DFT results

SiHCl2 + CH4 abstraction channel of the gas-phase SiH2Cl2 + CH3 reaction by r²SCAN-D4//ωB97X-D3(BJ) -> enthalpy of reaction at 298 K -55.7 kJ/mol
the gas-phase reaction HfI4 + Si(NH2)4 → Hf(NHSi(NH2)3)I3 + HI, second reactant: a molecular model of an amino group; surface modeled: silicon nitride by ωB97M-V//ωB97X-D3(BJ) (remark: not checked against measurements; the pair has a much lower bound form, so the molecule may stay on the site instead; the new group bends back onto the metal, which a surface may not allow) -> enthalpy of reaction at 298 K -32.4 kJ/mol, ΔG_rxn (100 °C, 1 bar) -28.7 kJ/mol, ΔG_rxn (200 °C, 1 bar) -27.3 kJ/mol, ΔG_rxn (300 °C, 1 bar) -26.0 kJ/mol, ΔG_rxn (400 °C, 1 bar) -24.7 kJ/mol
gas-phase formation of ZnH(C2H5) and CH3CH2SiH2SiH3 from Zn(C2H5)2 and Si2H6 via ligand exchange by PBE0-D3(BJ)//ωB97X-D3(BJ) (remark: not checked against measurements) -> enthalpy of reaction at 298 K -22.9 kJ/mol
gas-phase formation of HfHCl3 and AlH2Cl from HfCl4 and AlH3 via ligand exchange by r²SCAN-D4//ωB97X-D3(BJ) (remark: not checked against measurements) -> enthalpy of reaction at 298 K 37.6 kJ/mol
gas-phase reaction BiH2(OMe) → BiH + MeOH by r²SCAN-D4//PBE0-D3(BJ) (remark: not checked against measurements; spin-orbit coupling is treated only roughly) -> reaction enthalpy at 298 K 5.8 kJ/mol
the gas-phase ligand exchange NbCl5 + Al(CH3)3 → Nb(CH3)Cl4 + Al(CH3)2Cl by r²SCAN-D4//ωB97X-D3(BJ) (remark: not checked against measurements) -> enthalpy of reaction at 298 K -47.2 kJ/mol
the gas-phase reaction WOI2 → WOI + I by rev-vdW-DF2//PBE0-D3(BJ) (remark: not checked against measurements) -> reaction enthalpy at 298 K 327.6 kJ/mol
gas-phase reaction Mo((CH3)3CN)2Cl2 → Mo((CH3)3CN)2Cl + Cl by RPBE//PBE0-D3(BJ) (remark: not checked against measurements) -> reaction enthalpy at 298 K 389.9 kJ/mol